We ran PET-MAD-S 1.6 (machine-learned potential) on ScHfTi$_2$P$_2$ (I4mm, no. 107) (remark: without LO-TO splitting) and found that its highest Γ-point phonon frequency is 369 cm-1.

When NaYBi2O6 (R3) (on the lattice of NaScBi2O6) is calculated with PBEsol, the minimum optical phonon frequency ω$_{min}$ at the Γ point (imaginary modes negative) is 122.2 cm-1.

We ran PBEsol on In2Al2N3Sb (Cm) and found that its DOS near E$_F$ (about ±0.2 eV) is 0.185 states/eV per atom.

When LiTaRuSi (F-43m, no. 216) is calculated with HSE06, the calculated bandgap energy is 1.14 eV.